DFT-r2SCAN run on EuHg(110) in Pm-3m, film thickness 13.4 Å (remark: doubtful) finished: near-Fermi-level density of states (DOS, window half-width ≈ 0.2 eV) = 1.007 states/eV per atom
DFT-PBEsol run on ordered PbS0.9Se0.1 in C2/m, neutral vacant S site (site 1 of 5), 40 atoms per supercell, pure elements as reference finished: formation enthalpy = 2.06 eV
TPSS run on wurtzite BeO in P6_3mc, P substitutional on O, 4.17% P substitution finished: total spin magnetic moment of the cell = 1 Bohr magnetons, largest single-site spin moment (m_max) = 0.328 Bohr magnetons
DFT-HSE06 run on Hf2CN(101) in I4_1/amd, film thickness 8.1 Å finished: near-Fermi-level density of states (DOS, window half-width ≈ 0.2 eV) = 0.151 states/eV per atom
r2SCAN+SOC run on LaRh2B2N in I4/mmm, neutral B on the Rh site, 30 atoms per supercell, pure elements as reference (remark: doubtful: it includes the strain energy of another functional's geometry) finished: formation enthalpy = 3.57 eV
DFT-r2SCAN run on Al4PAsSb2 in P3m1, Ti substituting for Al (next to 1 As and 3 Sb), 1 in 36 (remark: doubtful: the run may have ended in a false, metastable or unconverged electronic or spin state) finished: substitution energy = 1.02 eV
DFT-HSE06 run on Ag2In2GeSe6 in Cc, Bi substitutional on Ge, 1 out of 4 finished: substitution energy = 1.82 eV
DD-r2SCANH run on PbZn2CdSSe3 in Pmm2 finished: computed energy band gap = 1.79 eV
DFT-HSE06 run on Sr2YCu3O6 in P4/mmm, (101) surface, 7.1 Å film finished: E_vac − EF = 3.64 eV
RS-DDH run on 21R-SiC in R3m, Sn substituting for Si (site 1 of 7), 3.57% Sn finished: computed max. energy gap near EF = 2.712 eV, computed energy gap between occupied and unoccupied states = 2.712 eV [experimental value: undoped SiC (21R, R3m): band gap 2.86 eV (4.2 K, indirect, exciton gap (exciton binding energy not added))]
PET-OMat-S (machine-learned potential) run on Cd2SeS in P-4m2 finished: average volume per atom = 28.0 A^3/atom
AM05 run on Al7P2AsSb4 in R3m, Pb substituting for Al (site 3 of 7), 1 in 28 finished: computed energy gap between occupied and unoccupied states = 0.000 eV
DFT-r2SCAN run on Pt3Sn4(001) in C2/m, film thickness 5.4 Å finished: surface energy σ = 0.77 J m-2
DFT-HSE06 run on Ir2PdSi2 in P4/mbm finished: near-Fermi-level density of states (DOS, window half-width ≈ 0.4 eV) = 0.258 states/eV per atom
MACE-MPA-0 (machine-learned potential) run on Ba2InO3F(100) in P4/nmm, film thickness 4.2 Å finished: surface energy σ = 0.61 J m-2
PET-OMat-S+D3(BJ) (machine-learned potential) run on Sc3In2Al3N8 in P2/m, neutral vacant In site (site 2 of 2), 32 atoms per supercell, pure elements as reference finished: formation enthalpy = 4.53 eV
DFT-r2SCAN run on BeP2(001) in P4_12_12, film thickness 4.2 Å finished: surface energy σ = 0.82 J m-2
HSE12s run on ordered Ba0.5Ca0.5(100) in P4/nmm, film thickness 7.0 Å (remark: doubtful: it includes the strain energy of another functional's geometry) finished: surface energy σ = 0.38 J m-2
DFT-r2SCAN run on Ru2Co(11-20) in P-6m2, film thickness 5.3 Å (remark: doubtful) finished: near-Fermi-level density of states (DOS, window half-width ≈ 0.2 eV) = 1.026 states/eV per atom, spin polarization P close to the Fermi level = -10.00 %, largest single-site spin moment (m_max) = 2.150 Bohr magnetons
vdW-DF run on Li6S2Se in I4/mmm, (101) surface, 4.0 Å film finished: ionization potential (IP) = 4.98 eV
MS1 run on Ta2NbVN4 in Pmm2, O substitutional on N (next to 1 Nb, 3 Ta and 2 V), 1 out of 16 (remark: doubtful: it includes the strain energy of another functional's geometry) finished: substitution energy = -1.11 eV
MACE-MPA-0 (machine-learned potential) run on Pd8AuSn2 in P-1, Ga substitutional on Sn, 1 out of 6 finished: substitution energy = -0.08 eV
PET-MAD-S 1.6+D3(BJ) (machine-learned potential) run on CaIn2Te3S in C2 finished: ω_max(Γ) of the simulation cell = 302.7 1/cm
vdW-DF-cx run on ScIn5N6 in P31m finished: computed max. energy gap near EF = 0.729 eV, computed energy gap between occupied and unoccupied states = 0.729 eV